Formula & Symmetry & System & Functional & PBEsol rms displacement of As along one axis at 298 K [angstrom] \\
\hline
As1 Ge2 Li3 Sc3 & P$\bar{6}$2m, #189 & element: As & PBEsol, harmonic & 0.106 \\